Simulation summary

1. reaction Rh(EtCp)(cod)* → Rh(cyclo[C(CHCH3)CHCHCHCH])(cod)* + H* on Rh(211) precovered with 1.1 (EtCp) per nm², 1.78 nm² cell, cod: 1,5-cyclooctadiene: optB88-vdW//rev-vdW-DF2 (remark: the same calculation in rev-vdW-DF2 missed its lab check on clean surfaces' barriers; an adsorbate's ring lies on the surface, and has nearly left its metal) activation energy from the adsorbed reactant 0.93 eV
2. reaction Cu(dmap)2* → Cu(dmap)* + dmap* on Al-terminated θ-CuAl2(001) precovered with 5.5 C2H5 per nm², 1.83 nm² cell, dmap: 1-dimethylamino-2-propoxide: rev-vdW-DF2 (remark: this method missed its lab check on clean surfaces' barriers; the surface itself rearranges; the layer rearranges into a higher form than its reference, and a lower one may exist; an adsorbed state may be short-lived; it may split as it lands) activation energy from the adsorbed reactant 0.54 eV
3. Co(CO)3(NO)* → Co(CO)2(NO)* + CO* on Cl-precovered (6.8 nm⁻²) Co/Si-terminated CoSi(100), 1.17 nm² cell: rev-vdW-DF2 (remark: this method missed its lab check on clean surfaces' barriers; the surface itself rearranges; a bond is so stretched that an adsorbate may be little more than its pieces; the layer rearranges into a higher form than its reference, and a lower one may exist) activation energy from the adsorbed reactant 1.22 eV
4. CH3CH(CH3)OH* → CH3CH(CH2)OH* + H* on Ru(0001) with 3.1 nm⁻² of preadsorbed N,N'-dimethylacetamidinate, 1.59 nm² cell, Me-amd: N,N'-dimethylacetamidinate: r2SCAN+rVV10//rev-vdW-DF2 (remark: the same calculation in rev-vdW-DF2 missed its lab check on clean surfaces' barriers; the barrier may be too high, as the path starts above the reactants' lowest state) activation energy from the adsorbed reactant 1.15 eV, TS energy vs. gas-phase reactant 0.69 eV
5. dissociation of adsorbed CH3CH2CHC into adsorbed CH3CHCHC and H on Ir(100): r2SCAN+rVV10//rev-vdW-DF2 (remark: the same calculation in rev-vdW-DF2 missed its lab check) activation energy from the adsorbed reactant 0.53 eV
6. Al(CH3)2Cl* → Al(CH3)2* + Cl*, Al/Ni-terminated NiAl(110), 2.4 acac nm⁻² precoverage, 1.64 nm² cell, acac: acetylacetonate: rev-vdW-DF2 (remark: this method missed its lab check on clean surfaces' barriers; the saddle has no imaginary mode on a rigid slab) activation energy from the adsorbed reactant 0.01 eV, TS energy vs. gas-phase reactant -1.08 eV
7. reaction MoCp(CO)2(NO)* → MoCp(CO)(NO)* + CO* on Mo(111): r2SCAN+rVV10//rev-vdW-DF2 (remark: the same calculation in rev-vdW-DF2 missed its lab check; an adsorbate's ring lies on the surface, and has nearly left its metal; it probably has a faster way to split) activation energy from the adsorbed reactant 0.14 eV
8. the reaction TiCl4* → TiCl3* + Cl* on Al-terminated γ-TiAl(110) precovered with 3.7 CH3CH(CH2)CH3 per nm², 1.37 nm² cell: RPBE//rev-vdW-DF2 (remark: the layer rearranges into a higher form than its reference, and a lower one may exist; the barrier may be too high, as the path starts above the reactants' lowest state; the surface itself rearranges; may include a further rebuilding of the surface; the reactant is unbound in this method, so this means little) activation energy from the adsorbed reactant 0.12 eV
9. cyclo[CH(SiI2)CHCHCHCH]* + * → cyclo[CH(SiI)CHCHCHCH]* + I* on Si/Ti-terminated TiSi2(131) in the C54 structure, Miller indices referred to axes with a < b < c: r2SCAN+rVV10//rev-vdW-DF2 (remark: the same calculation in rev-vdW-DF2 missed its lab check) activation energy from the adsorbed reactant 0.21 eV
10. the reaction CH2CNH* → CH2CN* + H* on Hf/N-terminated HfN(100): r2SCAN+rVV10//rev-vdW-DF2 (remark: the same calculation in rev-vdW-DF2 missed its lab check) activation energy from the adsorbed reactant 1.21 eV, TS energy vs. gas-phase reactant -1.82 eV
11. dissociation of adsorbed WOF4 into adsorbed WOF3 and F on Cl-covered, Si-terminated tetragonal WSi2(112) (6.4 Cl nm⁻²), 1.24 nm² cell: RPBE//rev-vdW-DF2 (remark: the surface itself rearranges; the layer has a lower arrangement that the search missed; may include a further rebuilding of the surface; the reactant is unbound in this method, so this means little) activation energy from the adsorbed reactant 0.96 eV
12. the reaction AlH2(CH3)* → AlH2* + CH3* on Al/Cu-terminated η2-CuAl(001) (axes b < c < a): r2SCAN+rVV10//rev-vdW-DF2 (remark: the same calculation in rev-vdW-DF2 missed its lab check) activation energy from the adsorbed reactant 0.80 eV, TS energy vs. gas-phase reactant -1.67 eV
13. reaction Ru(dmbd)(CO)* → Ru(dmbd)* + CO* on Al/Ru-terminated RuAl(110), dmbd: 2,3-dimethylbutadiene: optB88-vdW//rev-vdW-DF2 (remark: the same calculation in rev-vdW-DF2 missed its lab check) activation energy from the adsorbed reactant 0.25 eV
14. the reaction H2* → 2 H* on Si-terminated MnP-type RhSi(011) (axes b < a < c) precovered with 12.6 Si per nm², 1.58 nm² cell: rev-vdW-DF2 (remark: this method missed its lab check on clean surfaces' barriers; the search may have missed a lower arrangement of the layer) activation energy from the adsorbed reactant 0.63 eV, reverse barrier referenced to the products adsorbed separately 1.26 eV, TS energy vs. gas-phase reactant 0.56 eV, difference in gas-referenced transition-state energy between the covered and clean surfaces (covered − clean) 0.40 eV
15. reaction H2* → 2 H* on Si-terminated Mo3Si(110) precovered with 17.7 H per nm², 1.35 nm² cell: r2SCAN+rVV10//rev-vdW-DF2 (remark: the same calculation in rev-vdW-DF2 missed its lab check on clean surfaces' barriers; an adsorbed state may be short-lived; the layer rearranges into a higher form than its reference, and a lower one may exist; the search may have missed a lower arrangement of the layer) activation energy from the adsorbed reactant 0.53 eV
16. AlH(CH3)2* → AlH(CH3)* + CH3* on F-precovered (11.9 nm⁻²) Al/Rh-terminated RhAl(110), 1.01 nm² cell: optB88-vdW//rev-vdW-DF2 (remark: the same calculation in rev-vdW-DF2 missed its lab check on clean surfaces' barriers; the surface itself rearranges; an adsorbed state may be short-lived; it may split as it lands; the layer has a lower arrangement that the search missed; may include a further rebuilding of the surface) activation energy from the adsorbed reactant 0.21 eV
17. CHC(C)N(a) → CHCC(a) + N(a) on CoSi2(110)-Co/Si: optB88-vdW//rev-vdW-DF2 (remark: the same calculation in rev-vdW-DF2 missed its lab check) activation energy from the adsorbed reactant 1.29 eV
18. reaction Ni(dmap)2* → Ni(CH3N(CH3)CH2C(CH3)O)(dmap)* + H* on Ni/Si-terminated NiSi(111) precovered with 3.9 I per nm², 1.54 nm² cell, dmap: 1-dimethylamino-2-propoxide: RPBE//rev-vdW-DF2 (remark: the saddle has no imaginary mode on a rigid slab) activation energy from the adsorbed reactant 2.30 eV
19. reaction Al(CH3CH(CH2)CH3)2(iPr-amd)* → Al(CH3CH(CH2)CH3)(iPr-amd)* + CH3CH(CH2)CH3* on Al-terminated Ni2Al3(10-11), iPr-amd: N,N'-diisopropylacetamidinate: RPBE//rev-vdW-DF2 (remark: the reactant is unbound in this method, so this means little) activation energy from the adsorbed reactant 0.73 eV
20. elementary step CH3F* + * → CH3* + F* on Mo5Si3(110) with Si termination: rev-vdW-DF2 (remark: this method missed its lab check; a structure isn't fully relaxed) activation energy from the adsorbed reactant 0.70 eV, TS energy vs. gas-phase reactant 0.49 eV
21. dissociation of adsorbed SiCl4 into adsorbed SiCl3 and Cl on Br-covered, Si-terminated tetragonal MoSi2(112) (6.5 Br nm⁻²), 1.24 nm² cell: r2SCAN+rVV10//rev-vdW-DF2 (remark: the same calculation in rev-vdW-DF2 missed its lab check on clean surfaces' barriers; the surface itself rearranges; the layer has a lower arrangement that the search missed; the layer rearranges into a higher form than its reference, and a lower one may exist) activation energy from the adsorbed reactant 2.03 eV
22. the reaction SiH2Cl2* → SiH2Cl* + Cl* on Si-terminated TaSi2(10-12) precovered with 6.5 I per nm², 1.53 nm² cell: rev-vdW-DF2 (remark: this method missed its lab check on clean surfaces' barriers; the surface itself rearranges; an adsorbed state may be short-lived; it may split as it lands; the layer rearranges into a higher form than its reference, and a lower one may exist; the search may have missed a lower arrangement of the layer) activation energy from the adsorbed reactant 1.96 eV
23. the reaction COOH* → CO2* + H* on Si/Ti-terminated Ti5Si3(0001): r2SCAN+rVV10//rev-vdW-DF2 (remark: the same calculation in rev-vdW-DF2 missed its lab check; run without spin, with rev-vdW-DF2's change with spin added; the program warned about an electronic state) activation energy from the adsorbed reactant 0.78 eV
24. the reaction cyclo[C(CH3)CHCCHCH]* → cyclo[C(CH2)CHCCHCH]* + H* on Al-terminated D023-ZrAl3(110): RPBE//rev-vdW-DF2 activation energy from the adsorbed reactant 1.28 eV